First-principles data

compound, space group, case, functional, calculated Eg^dir [eV], expt.
PbLaAlO₄, I4mm, -, HSE06@PBE, 3.388, -
InAlPSb, Pmm2, -, GW (G0W0@PBE), 0.656, -
CdS, F-43m, lattice parameters set to CdSe values, GW (G0W0@PBE), 1.536, "unstrained CdS (sphalerite, F-43m): band gap 2.42 eV (298 K)"
NaLaTi₂O₆, I-42m, (100) in-plane biaxial strain of -2.4%, rSCAN, 2.395, -
Al4AsSb3, I-42m, -1.2% biaxial strain in the (001) plane, PBE0@PBE, 2.267, -
SnO2, Fd-3m, -, HSE06@PBE, 3.284, SnO2 (P42/mnm): band gap 3.5 eV (n-type electrode)
MoSSe, P-6m2, applied [1-100]–[11-20] shear of +1.8%, PBE+D3(BJ), 0.881, -
Sc3AlN4, P-6m2, -, GW (G0W0@PBEsol), 2.920, -
LiBiCl₄, -, 2D slab, HSE, 4.150, -
KRbSn2O3, R-3m, -0.8% biaxial strain in the (0001) plane, SCAN, 1.115, -
InB5N3Sb3, C2, -, HSE06@PBE, 1.028, -
rutile TiO₂, P4₂/mnm, (001) in-plane biaxial strain of -0.5%, GW (G0W0@PBE), 3.256, "unstrained TiO2 (rutile, P42/mnm): smallest direct gap 3.2 eV"
gamma-P₃N₅, -, "-3.6% [001] uniaxial strain, lateral dimensions fixed", HSE06@PBE, 4.711, -
In2Ga2AlAs5, Cm, +1% uniaxial strain along [001], r²SCAN, 0.636, -
Be3CdO4, Pm, -, GW (G0W0@PBE), 3.430, -
wurtzite MgTe, -, (0001) in-plane biaxial strain of -1.2%, HSEsol, 3.180, "unstrained MgTe (β, wurtzite, P63mc): band gap 3.49 eV (direct)"
MgGeTi2O6, R3, -, B3LYP, 3.494, -
WMo₂S₆, P3m1, +1% [11-20] uniaxial strain, PBE+D3(BJ), 1.518, -
GeZr₂O₆, C2, +0.5% [001] uniaxial strain, HSE06@PBE, 6.251, -
GeSi₃C₄, P3m1, lattice parameters set to PbSi₃C₄ values, LDA, 3.308, -
ScNiBi, F-43m, lattice parameters set to ScNiSb values, GGA-PBEsol, 1.192, -
GeSi₃, P3m1, (0001) in-plane biaxial strain of +3%, LDA, 0.180, -
SnGe₇Se₈, Cm, (001) in-plane biaxial strain of +0.8%, optB86b-vdW, 0.959, -
Li₂TaNbO₆, Amm2, (100) in-plane biaxial strain of +0.75%, HSE06@PBE, 5.481, -